DFT results

Formula; System; Method; Remark; Shift of the vacuum level from the unmodified surface (against the potential deep in the slab) [eV]
restructured bare (0001) surface of β-Si3N4 following adsorption of 4.7 molecules of HF per square nanometer; lateral cell area of 1.50 nm²; r2SCAN+rVV10; a rebuilt layer, which a real surface needn't reach; -0.25
I/InP(110) with 12.2 I atoms nm⁻² adsorbed on the originally clean surface; lateral cell area of 1.47 nm²; RPBE//r2SCAN+rVV10; "a lower structure may exist; a rebuilt layer, which a real surface needn't reach; r2SCAN+rVV10 missed its lab check on level shifts"; 0.85
initially clean monoclinic ZrO2(-111) with 1.5 HCl per nm² adsorbed; lateral cell area of 1.33 nm²; rev-vdW-DF2//r2SCAN+rVV10; -; 0.15
Ge(110), with one H on each top Ge atom, after replacing 4.4 H per nm² by Cl; 1.36 nm² cell; r2SCAN+rVV10; this method missed its lab check on level shifts; 1.16
4H-SiC(000-1), with one H on each top C atom, after adsorbing 2.0 O per nm²; 0.98 nm² cell; rev-vdW-DF2//r2SCAN+rVV10; "a rebuilt layer, which a real surface needn't reach; on the hexagonally stacked one of this polytype's two terraces; r2SCAN+rVV10 missed its lab check on level shifts"; 0.52
initially bare anatase TiO2(001), after adsorbing 10.9 HBr per nm²; 1.28 nm² cell; HSE06//r2SCAN+rVV10; "a lower structure may exist; a rebuilt layer, which a real surface needn't reach; the starting surface has a lower form"; 1.01
a rearranged form of fluorinated hexagonal La2O3(0001), with F, after replacing 2.5 O per nm² by 2 F each; 1.20 nm² cell; RPBE//r2SCAN+rVV10; a rebuilt layer, which a real surface needn't reach; 0.17